First-principles data

Task: estimate the hybrid DFT (HSE06) result for Sn_Ga defect near the interface between amorphous Al2O3 and the amorphous InGa3Zn2O8 beneath it (4-coordinated site (all O) in amorphous InGa3Zn2O8, 0.7 Å away from interface 1) (remark: one site in one model; this method missed its lab check).
Answer: isotropic Sn-119 hyperfine coupling constant of the atom with the largest spin density, charge state 0 -12841.5 MHz